Task: estimate the r2SCAN meta-GGA result for the neutral V_O defect in Mn₂ZnO₆ [P3̄1m, no. 162] (27-atom cell).
Answer: average DOS within approximately ±0.4 eV of the Fermi level 0.348 states/eV per atom, spin polarization near the Fermi level 98.02 %, net μ_spin per cell 14 μ_B and max. atomic spin moment ms 2.440 μ_B

Task: estimate the DFT (PBEsol) result for Au substituting for Cu in Mg6Pd2Cu [P-3m1] (1 in 4).
Answer: average DOS within approximately ±0.4 eV of the Fermi level 0.329 states/eV per atom

Q: What does DFT (PBEsol) give for the neutral V_In defect (site 4 of 5) in Au₃In₅Sn [P3m1, no. 156] (36-atom cell)?
A: The average DOS within approximately ±0.4 eV of the Fermi level is 0.361 states/eV per atom.

Q: What does DFT (PBEsol) give for the neutral V_Zr defect (13-fold site) in Zr₆RhSb₂ [P31m, no. 157] (27-atom cell)?
A: The average DOS within approximately ±0.4 eV of the Fermi level is 0.942 states/eV per atom.